Calculations on rhombohedral Cd7Se6Te (R3m, #160) with Stillinger-Weber (force field) yield a Hill-averaged shear modulus G_H of 28.50 GPa, an aggregate Young's modulus Y (VRH) of 72.08 GPa, an elastic constant C11 of 90.20 GPa, an elastic constant C12 of 31.95 GPa, an elastic constant C13 of 29.61 GPa and an elastic constant C33 of 96.64 GPa.

With PET-OMat-S (machine-learned potential), we obtain for orthorhombic Al5Ru6Ti (Cmmm, #65) a Hill-averaged shear modulus G_H of 94.82 GPa, an aggregate Young's modulus Y (VRH) of 245.2 GPa, a ν_H of 0.293, a longitudinal sound speed in the polycrystalline material of 6.386 km s⁻¹, a v_t (polycrystal) of 3.457 km s⁻¹ and an elastic-constant Debye temperature T_D of 479.2 K.

With MACE-MPA-0 (machine-learned potential), we obtain for tetragonal Co2Zr2Y (I4/mmm, #139) a Hill-averaged shear modulus G_H of 31.31 GPa, an aggregate Young's modulus Y (VRH) of 85.48 GPa, an elastic constant C11 of 134.4 GPa, an elastic constant C12 of 87.67 GPa, an elastic constant C13 of 91.64 GPa and an elastic constant C33 of 138.5 GPa.

Calculations on tetragonal FeIrYB2 (I-4m2, #119) with MACE-MPA-0 (machine-learned potential) yield a Hill-averaged shear modulus G_H of 87.39 GPa, an aggregate Young's modulus Y (VRH) of 209.0 GPa, an elastic constant C11 of 236.8 GPa, an elastic constant C12 of 37.69 GPa, an elastic constant C13 of 67.09 GPa and an elastic constant C33 of 213.5 GPa.

With CHGNet 0.3.0 (machine-learned potential), we obtain for cubic CuMg2 (Fm-3m, #225) a Hill-averaged shear modulus G_H of 11.74 GPa, an aggregate Young's modulus Y (VRH) of 32.12 GPa, an elastic constant C11 of 64.10 GPa, an elastic constant C12 of 28.89 GPa, an elastic constant C44 of 8.90 GPa and a ν_H of 0.368.

Calculations on AuGa (P21/m) (on the lattice of AuAl) with PET-MAD-S 1.6 (machine-learned potential) (remark: doubtful: it relaxed to a cell whose proportions differ from the given one's by over 8%) yield a Hill-averaged shear modulus G_H of 26.29 GPa, an aggregate Young's modulus Y (VRH) of 72.58 GPa, a ν_H of 0.380, a longitudinal sound speed in the polycrystalline material of 3.273 km s⁻¹, a v_t (polycrystal) of 1.439 km s⁻¹ and an elastic-constant Debye temperature T_D of 186.5 K.

Calculations on tetragonal ordered Si0.5Ge0.5 (I-4, #82) (keeping the SiSn lattice) with r2SCAN yield a Hill-averaged shear modulus G_H of 42.47 GPa, an aggregate Young's modulus Y (VRH) of 77.59 GPa, an elastic constant C11 of 76.09 GPa, an elastic constant C12 of -5.65 GPa, an elastic constant C13 of -3.84 GPa and an elastic constant C33 of 72.96 GPa.

With PET-OMat-S (machine-learned potential), we obtain for SrZrSO6 (P312) a Hill-averaged shear modulus G_H of 45.92 GPa, an aggregate Young's modulus Y (VRH) of 119.7 GPa, an elastic constant C11 of 237.8 GPa, an elastic constant C12 of 124.8 GPa, an elastic constant C13 of 43.08 GPa and an elastic constant C33 of 113.9 GPa.

Calculations on tetragonal AgErLa2 (I4/mmm, #139) with MACE-MPA-0 (machine-learned potential) yield a Hill-averaged shear modulus G_H of 21.83 GPa, an aggregate Young's modulus Y (VRH) of 55.51 GPa, an elastic constant C11 of 70.43 GPa, an elastic constant C12 of 25.79 GPa, an elastic constant C13 of 30.34 GPa and an elastic constant C33 of 52.63 GPa.

Calculations on GaAl4PAs4 (Imm2) (on the lattice of InAl4PAs4) with MACE-MPA-0 (machine-learned potential) yield a Hill-averaged shear modulus G_H of 35.39 GPa, an aggregate Young's modulus Y (VRH) of 90.05 GPa, a ν_H of 0.272, a longitudinal sound speed in the polycrystalline material of 5.656 km s⁻¹, a v_t (polycrystal) of 3.164 km s⁻¹ and an elastic-constant Debye temperature T_D of 364.1 K.

Calculations on trigonal Pb2CaTe3 (P-3m1, #164) (keeping the SrPb2Te3 lattice) with r2SCAN yield a Hill-averaged shear modulus G_H of 22.36 GPa, an aggregate Young's modulus Y (VRH) of 54.86 GPa, an elastic constant C11 of 60.90 GPa, an elastic constant C12 of 15.81 GPa and an elastic constant C13 of 23.10 GPa.

With PET-OMat-S (machine-learned potential), we obtain for rhombohedral Bi2FeCaO6 (R3, #146) a Hill-averaged shear modulus G_H of 47.35 GPa, an aggregate Young's modulus Y (VRH) of 123.8 GPa, an elastic constant C11 of 183.6 GPa, an elastic constant C12 of 102.0 GPa, an elastic constant C13 of 66.97 GPa and an elastic constant C33 of 143.9 GPa.

Calculations on Sr2Ag2MnO2Se2 (I4/mmm) with MACE-MPA-0 (machine-learned potential) yield a Hill-averaged shear modulus G_H of 28.79 GPa, an aggregate Young's modulus Y (VRH) of 73.96 GPa, an elastic constant C11 of 107.8 GPa, an elastic constant C12 of 46.25 GPa, an elastic constant C13 of 33.15 GPa and an elastic constant C33 of 82.31 GPa.

With PET-OMat-S (machine-learned potential), we obtain for cubic MgSiCo2 (Fm-3m, #225) a Hill-averaged shear modulus G_H of 82.30 GPa, an aggregate Young's modulus Y (VRH) of 211.4 GPa, an elastic constant C11 of 247.2 GPa, an elastic constant C12 of 121.2 GPa, an elastic constant C44 of 98.37 GPa and a ν_H of 0.284.

With PET-OMAD-S (machine-learned potential), we obtain for SrZnIn (C2/m) a Hill-averaged shear modulus G_H of 24.13 GPa, an aggregate Young's modulus Y (VRH) of 59.90 GPa, a ν_H of 0.241, a longitudinal sound speed in the polycrystalline material of 3.494 km s⁻¹, a v_t (polycrystal) of 2.041 km s⁻¹ and an elastic-constant Debye temperature T_D of 228.7 K.

With SevenNet-0 (machine-learned potential), we obtain for monoclinic Pd3Co8 (C2/m, #12) a Hill-averaged shear modulus G_H of 39.14 GPa, an aggregate Young's modulus Y (VRH) of 109.1 GPa, a ν_H of 0.394, a longitudinal sound speed in the polycrystalline material of 4.805 km s⁻¹, a v_t (polycrystal) of 2.009 km s⁻¹ and an elastic-constant Debye temperature T_D of 293.0 K.

Calculations on Co4Pt5In (P4/mmm) with PET-OMat-S (machine-learned potential) yield a Hill-averaged shear modulus G_H of 71.17 GPa, an aggregate Young's modulus Y (VRH) of 188.5 GPa, an elastic constant C11 of 321.3 GPa, an elastic constant C12 of 90.99 GPa, an elastic constant C13 of 140.3 GPa and an elastic constant C33 of 229.8 GPa.

Calculations on rhombohedral MnCd3Te4 (R3m, #160) with SevenNet-l3i5 (machine-learned potential) yield a Hill-averaged shear modulus G_H of 11.77 GPa, an aggregate Young's modulus Y (VRH) of 31.92 GPa, an elastic constant C11 of 55.71 GPa, an elastic constant C12 of 29.83 GPa, an elastic constant C13 of 25.55 GPa and an elastic constant C33 of 58.89 GPa.

Calculations on InGa2AlSb4 (I-4) with MACE-MPA-0 (machine-learned potential) yield a Hill-averaged shear modulus G_H of 23.35 GPa, an aggregate Young's modulus Y (VRH) of 60.28 GPa, an elastic constant C11 of 67.60 GPa, an elastic constant C12 of 38.42 GPa, an elastic constant C13 of 38.50 GPa and an elastic constant C33 of 66.09 GPa.

Calculations on orthorhombic AgCo3Fe (Cmcm, #63) with EAM (force field) yield a Hill-averaged shear modulus G_H of 43.66 GPa, an aggregate Young's modulus Y (VRH) of 119.2 GPa, a ν_H of 0.365, a longitudinal sound speed in the polycrystalline material of 4.794 km s⁻¹, a v_t (polycrystal) of 2.213 km s⁻¹ and an elastic-constant Debye temperature T_D of 318.2 K.

Calculations on orthorhombic Ta5Zr3N8 (Amm2, #38) with MACE-MPA-0 (machine-learned potential) yield a Hill-averaged shear modulus G_H of 151.4 GPa, an aggregate Young's modulus Y (VRH) of 390.9 GPa, a ν_H of 0.291, a longitudinal sound speed in the polycrystalline material of 6.551 km s⁻¹, a v_t (polycrystal) of 3.558 km s⁻¹ and an elastic-constant Debye temperature T_D of 528.3 K.

Calculations on tetragonal InPt4Sc5 (P4/mmm, #123) with PET-OMat-S (machine-learned potential) yield a Hill-averaged shear modulus G_H of 41.28 GPa, an aggregate Young's modulus Y (VRH) of 110.1 GPa, an elastic constant C11 of 160.8 GPa, an elastic constant C12 of 88.84 GPa, an elastic constant C13 of 90.47 GPa and an elastic constant C33 of 133.9 GPa.

Calculations on tetragonal AgCu2 (I4/mmm, #139) (keeping the Pd2Ag lattice) with PET-OMat-S (machine-learned potential) yield a Hill-averaged shear modulus G_H of 18.46 GPa, an aggregate Young's modulus Y (VRH) of 48.88 GPa, an elastic constant C11 of 95.52 GPa, an elastic constant C12 of 25.04 GPa, an elastic constant C13 of 31.81 GPa and an elastic constant C33 of 57.57 GPa.

Calculations on tetragonal Zn3SeTe2 (I-4m2, #119) with Stillinger-Weber (force field) yield a Hill-averaged shear modulus G_H of 27.21 GPa, an aggregate Young's modulus Y (VRH) of 71.84 GPa, an elastic constant C11 of 108.8 GPa, an elastic constant C12 of 42.88 GPa, an elastic constant C13 of 51.55 GPa and an elastic constant C33 of 90.73 GPa.

With PET-OMat-S (machine-learned potential), we obtain for orthorhombic NiMnLi4Ge2S8 (Amm2, #38) a Hill-averaged shear modulus G_H of 17.52 GPa, an aggregate Young's modulus Y (VRH) of 46.31 GPa, a ν_H of 0.321, a longitudinal sound speed in the polycrystalline material of 4.877 km s⁻¹, a v_t (polycrystal) of 2.502 km s⁻¹ and an elastic-constant Debye temperature T_D of 306.7 K.

With MACE-MPA-0 (machine-learned potential), we obtain for tetragonal Pd5YS (P4/mmm, #123) a Hill-averaged shear modulus G_H of 37.52 GPa, an aggregate Young's modulus Y (VRH) of 101.7 GPa, an elastic constant C11 of 156.2 GPa, an elastic constant C12 of 106.8 GPa, an elastic constant C13 of 86.19 GPa and an elastic constant C33 of 186.0 GPa.

Calculations on rhombohedral ordered Ba0.5Sr0.5Cd (R3m, #160) with MACE-MPA-0 (machine-learned potential) yield a Hill-averaged shear modulus G_H of 8.35 GPa, an aggregate Young's modulus Y (VRH) of 21.11 GPa, an elastic constant C11 of 32.93 GPa, an elastic constant C12 of 14.61 GPa, an elastic constant C13 of 9.04 GPa and an elastic constant C33 of 15.54 GPa.

With r2SCAN, we obtain for orthorhombic CdLi2SiSe2Te2 (Fmm2, #42) a Hill-averaged shear modulus G_H of 14.42 GPa, an aggregate Young's modulus Y (VRH) of 37.75 GPa, a ν_H of 0.309, a longitudinal sound speed in the polycrystalline material of 3.468 km s⁻¹ and a v_t (polycrystal) of 1.823 km s⁻¹.

Calculations on monoclinic Zr2BiNaO6 (C2/m, #12) with MACE-MPA-0 (machine-learned potential) yield a Hill-averaged shear modulus G_H of 30.56 GPa, an aggregate Young's modulus Y (VRH) of 77.28 GPa, a ν_H of 0.264, a longitudinal sound speed in the polycrystalline material of 4.475 km s⁻¹, a v_t (polycrystal) of 2.533 km s⁻¹ and an elastic-constant Debye temperature T_D of 321.2 K.

Calculations on trigonal FeCdRbCsH6 (P3m1, #156) with PBEsol yield a Hill-averaged shear modulus G_H of 13.05 GPa, an aggregate Young's modulus Y (VRH) of 33.02 GPa, an elastic constant C11 of 33.69 GPa, an elastic constant C12 of 14.36 GPa and an elastic constant C13 of 0.52 GPa.

With SevenNet-0 (machine-learned potential), we obtain for Cr2MoCo5 (Cmmm) a Hill-averaged shear modulus G_H of 50.74 GPa, an aggregate Young's modulus Y (VRH) of 140.0 GPa, a ν_H of 0.379, a longitudinal sound speed in the polycrystalline material of 5.404 km s⁻¹, a v_t (polycrystal) of 2.383 km s⁻¹ and an elastic-constant Debye temperature T_D of 354.9 K.

Calculations on tetragonal Pt3Ta (I4/mmm, #139) with MACE-MPA-0 (machine-learned potential) yield a Hill-averaged shear modulus G_H of 106.1 GPa, an aggregate Young's modulus Y (VRH) of 283.4 GPa, an elastic constant C11 of 398.9 GPa, an elastic constant C12 of 232.1 GPa, an elastic constant C13 of 225.8 GPa and an elastic constant C33 of 412.9 GPa.